MgLa2CoC (P4/mmm), Fe substituting for Co, 1 in 6 by r²SCAN-L → DOS within ~0.4 eV of E_F 0.682 states/eV per atom
trigonal V3WAl2C2 (No. 156), substitutional niobium on the vanadium site (Nb_V) (site 3 of 3), 1 in every 12 substituted by DFT (PBEsol) → DOS within ~0.4 eV of E_F 0.547 states/eV per atom
tetragonal V3Pd2 (No. 139), neutral interstitial oxygen (O_i), 25-atom supercell by r²SCAN+D3(BJ)-ATM → DOS within ~0.4 eV of E_F 0.811 states/eV per atom
Hf4Zr3C2N5 (P1), neutral Hf vacancy (site 1 of 4), 42-atom cell by HSEsol → DOS within ~0.4 eV of E_F 0.181 states/eV per atom
trigonal ordered SnS1.5Se0.25Te0.25 (No. 156), neutral selenium-on-tin antisite (Se_Sn) (site 4 of 4), 36-atom supercell by rVV10 → DOS within ~0.4 eV of E_F 0.219 states/eV per atom
trigonal TiTa3Co7Cu (No. 156), substitutional iridium on the cobalt site (Ir_Co) (next to 6 Co), 1 in every 21 substituted by N12 → DOS within ~0.4 eV of E_F 1.541 states/eV per atom, spin polarization near the Fermi level -6.52 %, total spin moment m_s of the cell 4.295 μ_B, largest atomic spin magnetic moment 0.474 μ_B
cubic Li3BaTa4O12 (No. 204), neutral oxygen-site vacancy (V_O), 40-atom supercell by DFT (PBEsol) → DOS within ~0.4 eV of E_F 0.177 states/eV per atom
tetragonal Sr2Pt4CuAl3 (No. 115), substitutional indium on the aluminum site (In_Al) (4-fold site), 1 in every 12 substituted by r²SCAN+rVV10+SOC → DOS within ~0.4 eV of E_F 0.427 states/eV per atom